Task: estimate the SCAN+rVV10 result for the (11-20) surface of trigonal scandium aluminum silicide (ScAl2Si2) in P-3m1 (10.3-Å-thick slab) (remark: doubtful: it includes the strain energy of another functional's geometry).
Answer: surface energy 1.30 J/m2

Q: What does PET-OMat-S (machine-learned potential) give for Y replacing Mn in L21 Co2MnGe (1/8 substitution)?
A: The ΔE_sub is 0.80 eV.